DFT results

* diamond cubic silicon (space group Fd-3m), sulfur-carbon pair (S_Si–C_Si), charge +1, spin 1/2, about C3v symmetry, nucleus: C with 3 Si at 1.91 Å, part of the defect and with the most spin: DD-PBE0 on HSE06 geometries (remark: sensitive to the k-mesh) Voronoi atomic spin population ρ 0.460 electrons
* monoclinic HfO2 (space group P21/c), Al on Hf's site next to N on O's site, charge +3, spin 1/2, on the O site with 3 Hf at a mean 2.08 Å, about C1 symmetry, nucleus: Hf with 7 O at 2.02 to 2.38 Å, 3.36 Å from the atom with the most spin: r2SCAN on HSE06 geometries Voronoi atomic spin population ρ 0.005 electrons
* 4H-silicon carbide, nitrogen-nitrogen pair (N_i–N_i), 4H polytype, charge -1, spin 1/2, about C1 symmetry, nucleus: Si with 4 C at 1.90 to 1.99 Å and 1 N at 1.97 Å, 1.97 Å from the atom with the most spin: PBEsol on HSE06 geometries (remark: this charge is never the stable one) Voronoi atomic spin population ρ 0.012 electrons